* Pd3HgO6 (space group Cmmm): PBEsol elastic Debye temperature 390.0 K
* La2O2Te (space group P-3m1): r2SCAN elastic Debye temperature 313.3 K
* TlHPbF6 (space group P1): PBEsol elastic Debye temperature 149.5 K
* Sc2O2S (space group P-3m1, No. 164): r2SCAN elastic Debye temperature 640.2 K